{"compound": "amorphous Si3N4 film surface with NH2 and NH site densities of 4.3 and 4.3 nm⁻², respectively", "system": "reaction N-H* + MoCl5 → N-MoCl4* + HCl at a full inhibitor layer of hexafluoroacetylacetone (enol) (bound by Hhfac + NH2* → C5HO2F6* + NH3; 1.7 per nm²), less one molecule per cell,, 1.16 nm² surface unit cell, gas-phase pressure of 10 Pa", "method": "transition-state theory on rev-vdW-DF2//r2SCAN+rVV10", "remark": "not checked against measurements; its edge-sharing tetrahedra may be unusually reactive; one patch of a glass that a learned potential made; the slab has a lower form; with estimated vibrations", "Arrhenius activation energy of the reaction from the adsorbed state at 400 °C [eV]": 1.09, "log10(k/s⁻¹) from the adsorbed state at 400 °C": 5.0, "log10 of the reverse rate constant in s⁻¹ at 400 °C": 10.4, "log10 of the reaction probability per impingement at T = 400 °C": -4.8}
{"compound": "amorphous WO3 with 4.1 × 10¹⁴ OH/cm² (model of W native oxide)", "system": "reaction O-H* + MoO2Cl2 → O-MoO2Cl* + HCl at a full inhibitor layer of acetic acid (bound by AcOH + OH* → C2H3O2* + H2O; 3.4 per nm²), less one molecule per cell,, 1.46 nm² surface unit cell, gas-phase pressure of 10 Pa", "method": "transition-state theory on rev-vdW-DF2//r2SCAN+rVV10", "remark": "not checked against measurements; one patch of a glass that a learned potential made; with estimated vibrations", "Arrhenius activation energy of the reaction from the adsorbed state at 400 °C [eV]": 0.89, "log10(k/s⁻¹) from the adsorbed state at 400 °C": 6.6, "log10 of the reverse rate constant in s⁻¹ at 400 °C": 11.1, "log10 of the reaction probability per impingement at T = 400 °C": -6.4}
{"compound": "bare (100) face of TiN", "system": "reaction Ru(chd)(CO)3 → C9H7O3Ru* + H* (by C-H scission, on the surface's metal atoms; Ru(chd)(CO)3 = tricarbonyl(1,3-cyclohexadiene)ruthenium) at a full inhibitor layer of butanal (bound by butanal → C4H7O* + ½ H2; 5.6 per nm²), less one molecule per cell,, 1.78 nm² surface unit cell, gas-phase pressure of 10 Pa", "method": "transition-state theory on r2SCAN+rVV10", "remark": "not checked against measurements; its electronic state is in doubt; with estimated vibrations", "Arrhenius activation energy of the reaction from the adsorbed state at 250 °C [eV]": 2.05, "log₁₀ of the Arrhenius prefactor for the surface reaction starting from the adsorbed state, in s⁻¹, at 250 °C": 12.3, "log10(k/s⁻¹) from the adsorbed state at 250 °C": -7.5, "log10 of the reaction probability per impingement at T = 250 °C": -20.5}
{"compound": "amorphous Al2O3 with 7.2 OH per nm²", "system": "reaction O-H* + MoO2Cl2 → O-MoO2Cl* + HCl at a full inhibitor layer of iodoethane (bound by EtI + H* → C2H5* + HI; 4.5 per nm²), 1.11 nm² cell, gas at 10 Pa", "method": "transition-state theory on optB88-vdW//r2SCAN+rVV10", "remark": "not checked against measurements; a higher saddle may lie on the way; an unconfirmed saddle; one patch of a glass that a learned potential made; the slab has a lower form; with estimated vibrations", "Arrhenius activation energy of the reaction from the adsorbed state at 400 °C [eV]": 0.50, "log10(k/s⁻¹) from the adsorbed state at 400 °C": 9.5, "log10 of the reverse rate constant in s⁻¹ at 400 °C": 12.5, "log10 of the reaction probability per impingement at T = 400 °C": -1.0}
{"compound": "bare Ru(0001)", "system": "reaction [C4H8S]H* + RuO4 → [C4H8S]ORuO2(OH)* at a full inhibitor layer of butanethiol (bound by BuSH → C4H9S* + ½ H2; 5.7 per nm²), 1.57 nm² cell, gas at 10 Pa", "method": "transition-state theory on r2SCAN+rVV10", "remark": "not checked against measurements; each molecule is taken to wait as the bound ion; the adsorbed precursor is ionized, so this holds only at about one per cell; with estimated vibrations", "Arrhenius activation energy of the reaction from the adsorbed state at 250 °C [eV]": 1.34, "log₁₀ of the Arrhenius prefactor for the surface reaction starting from the adsorbed state, in s⁻¹, at 250 °C": 11.4, "log10(k/s⁻¹) from the adsorbed state at 250 °C": -1.5}
{"compound": "methylated a-SiO2 representing SiOCH, with surface densities of 2.8 nm⁻² for Si-CH3 and 1.4 nm⁻² for OH", "system": "reaction O-H* + Ru(EtCp)2 → O-Ru(EtCp)* + EtCpH (Ru(EtCp)2 = bis(ethylcyclopentadienyl)ruthenium) at a full inhibitor layer of 1,3-diisopropylimidazol-2-ylidene (bound by IiPr + H* → C9H17N2*; 0.7 per nm²), 1.45 nm² surface unit cell, gas-phase pressure of 10 Pa", "method": "transition-state theory on r2SCAN+rVV10", "remark": "not checked against measurements; one patch of a glass that a learned potential made; the slab may have a lower form; with estimated vibrations", "Arrhenius activation energy of the reaction from the adsorbed state at 250 °C [eV]": 2.79, "log₁₀ of the Arrhenius prefactor for the surface reaction starting from the adsorbed state, in s⁻¹, at 250 °C": 13.2, "log10(k/s⁻¹) from the adsorbed state at 250 °C": -13.7, "log10 of the reverse rate constant in s⁻¹ at 250 °C": 7.8, "−k_B d ln k_des/d(1/T) of the gaseous product at 250 °C [eV]": 1.29, "log10 of the prefactor of desorption of the gaseous product in s⁻¹ at 250 °C": 19.2}
{"compound": "bare W(110)", "system": "reaction Ru(tmm)(CO)3 → Ru(tmm)(CO)2* + CO* (Ru(tmm)(CO)3 = tricarbonyl(trimethylenemethane)ruthenium) at a full inhibitor layer of trimethoxy(propyl)silane (bound by Si(nPr)(OMe)3 → SiC5H13O2* + CH2O* + ½ H2; 2.0 per nm²), 1.48 nm² cell, gas at 10 Pa", "method": "transition-state theory on optB88-vdW//r2SCAN+rVV10", "remark": "not checked against measurements; from a constrained structure, not a true saddle; other bonds change too; the inhibitors move aside, over an unknown barrier; the top may be a constrained point on the way into the layer; with estimated vibrations", "Arrhenius activation energy of the reaction from the adsorbed state at 250 °C [eV]": 2.09, "log10(k/s⁻¹) from the adsorbed state at 250 °C": -9.8, "log10 of the one-way (forward) rate per site in s⁻¹ at 250 °C, with no reverse reaction": -16.1}
{"compound": "bare Mo(110) surface", "system": "reaction Si(nPr)(OMe)3 → SiC5H13O2* + CH2O* + H* (in which further bonds part too; Si(nPr)(OMe)3 = trimethoxy(propyl)silane), 1.12 nm² surface unit cell, gas-phase pressure of 10 Pa", "method": "transition-state theory on rev-vdW-DF2//r2SCAN+rVV10", "remark": "this method missed its lab check on sticking probabilities; the adsorbed molecule has a nearly broken bond; with estimated vibrations", "Arrhenius activation energy of the reaction from the adsorbed state at 250 °C [eV]": 0.32, "log10(k/s⁻¹) from the adsorbed state at 250 °C": 10.2}
{"compound": "amorphous TiO2 surface bearing 4.1 OH groups per nm²", "system": "reaction O-H* + Hf(NMe2)4 → O-Hf(NMe2)3* + HNMe2 (Hf(NMe2)4 = tetrakis(dimethylamido)hafnium) at a full inhibitor layer of 3-hexyne (bound by hexyne + H* → C6H11*; 2.7 per nm²), 1.46 nm² surface unit cell, gas-phase pressure of 10 Pa", "method": "transition-state theory on rev-vdW-DF2//r2SCAN+rVV10", "remark": "not checked against measurements; an unconfirmed saddle; one patch of a glass that a learned potential made; with estimated vibrations", "Arrhenius activation energy of the reaction from the adsorbed state at 250 °C [eV]": 1.05, "log10(k/s⁻¹) from the adsorbed state at 250 °C": -1.4, "log10 of the reaction probability per impingement at T = 250 °C": -16.5}
{"compound": "amorphous HfO2 surface bearing 6.7 OH groups per nm²", "system": "reaction O-H* + HfCl4 → O-HfCl3* + HCl at a full inhibitor layer of trimethoxy(propyl)silane (bound by Si(nPr)(OMe)3 + H* → SiC5H13O2* + CH4O; 2.5 per nm²), less one molecule per cell,, 1.19 nm² surface unit cell, gas-phase pressure of 10 Pa", "method": "transition-state theory on rev-vdW-DF2//r2SCAN+rVV10", "remark": "not checked against measurements; one patch of a glass that a learned potential made; with estimated vibrations", "Arrhenius activation energy of the reaction from the adsorbed state at 250 °C [eV]": 0.73, "log10(k/s⁻¹) from the adsorbed state at 250 °C": 6.0, "log10 of the reverse rate constant in s⁻¹ at 250 °C": 7.4, "−k_B d ln k_des/d(1/T) of the gaseous product at 250 °C [eV]": 0.31, "log10[k_des(product) (s⁻¹)] at 250 °C": 11.3, "log10 of the reaction probability per impingement at T = 250 °C": 0.0}
{"compound": "bare Cu(111) surface", "system": "reaction C2H5* + H2O → C2H6 + OH* at a full inhibitor layer of iodoethane (bound by EtI → C2H5* + I*; 2.7 per nm²), 1.48 nm² surface unit cell, gas-phase pressure of 10 Pa", "method": "transition-state theory on optB88-vdW//r2SCAN+rVV10", "remark": "r2SCAN+rVV10 missed its lab check on layers' densities and losses", "Arrhenius activation energy of the reaction from the adsorbed state at 250 °C [eV]": 0.37, "log10(k/s⁻¹) from the adsorbed state at 250 °C": 8.9, "log10 of the reverse rate constant in s⁻¹ at 250 °C": -3.6, "−k_B d ln k_des/d(1/T) of the gaseous product at 250 °C [eV]": 0.31, "log10[k_des(product) (s⁻¹)] at 250 °C": 11.0, "log10 of the reaction probability per impingement at T = 250 °C": -7.4}
{"compound": "bare Pt(111)", "system": "reaction MoO2Cl2 → MoO2Cl* + Cl* at a full inhibitor layer of acetylacetone (enol) (bound by Hacac → C5H7O2* + ½ H2; 2.4 per nm²), 1.67 nm² cell, gas at 10 Pa", "method": "transition-state theory on r2SCAN+rVV10", "remark": "not checked against measurements; a higher saddle may lie on the way; an unconfirmed saddle; the inhibitors move aside, over an unknown barrier; with estimated vibrations", "Arrhenius activation energy of the reaction from the adsorbed state at 400 °C [eV]": 0.26, "log₁₀ of the Arrhenius prefactor for the surface reaction starting from the adsorbed state, in s⁻¹, at 400 °C": 13.2, "log10(k/s⁻¹) from the adsorbed state at 400 °C": 11.3, "log10 of the reverse rate constant in s⁻¹ at 400 °C": 9.4, "log10 of the one-way (forward) rate per site in s⁻¹ at 400 °C, with no reverse reaction": 3.2}
{"compound": "hydroxylated monoclinic ZrO2(-111), with 4.5 bridging OH per nm², carrying the product of MoCl5 → MoCl4* + Cl*", "system": "reaction MoCl4* + H2 → MoHCl3* + HCl, 1.33 nm² surface unit cell, gas-phase pressure of 10 Pa", "method": "transition-state theory on ωB97M-V//r2SCAN+rVV10", "remark": "not checked against measurements; an unconfirmed saddle; the precursor's own reaction is doubtful; the reference surface relaxed to a lower form; with estimated vibrations", "Arrhenius activation energy of the reaction from the adsorbed state at 250 °C [eV]": 1.79, "log10(k/s⁻¹) from the adsorbed state at 250 °C": -4.8, "log10 of the reaction probability per impingement at T = 250 °C": -18.4}